At the rev-vdW-DF2 level, ordered W₀.₅Mo₀.₅S₀.₂₅Se₁.₇₅ (P3m1) (+1.5% biaxial strain in the (0001) plane) shows a computed smallest direct gap of 0.618 eV. According to MS0, CsGeBiI₆ (P312) (remark: doubtful: it includes the strain energy of another functional's geometry) has an energy of formation of -0.78 eV/atom.